Task: estimate the PBE result for NdOCl in Cmme (uniaxially strained by +2% along [100], zero transverse strain).
Answer: maximum local spin moment 2.828 Bohr magnetons, ΔE vs. the undeformed cell 2.935 meV per atom and uniaxial stress (tension positive) 2.805 GPa

Q: What does HSE03 give for V2TiHfO8 in P2?
A: The maximum local spin moment is 0.827 Bohr magnetons.